Simulation summary

Ta2Fe2BiSb [P-4m2] by MACE-MPA-0 (machine-learned potential) -> formation energy referenced to the F-43m phases of TaFeSb and TaFeBi -0.674 meV per atom